Calculated properties

r2SCAN+rVV10 run on clean RuAl(110) surface, surface Al atom (bonded to 6 Ru and 4 Al, and to 2 C of the adsorbate; 0.2 Å below the adsorbate-free surface's top heavy atom) beside intact adsorbed (benzene)(1,3-cyclohexadiene)ruthenium, coverage 1.00 per nm² (remark: partly dissociated, with a bond stretched by over 18%; at best metastable, as a reacted form is lower) finished: min. Al-Ru bond distance = 2.45 angstrom, largest bonded Al–Ru distance = 2.59 angstrom, min. Al-Al bond distance = 2.85 angstrom, longest Al–Al bond = 2.95 angstrom, minimum Al–C bond distance to the adsorbed species = 2.22 angstrom, longest Al–C bond length to the adsorbate = 2.24 angstrom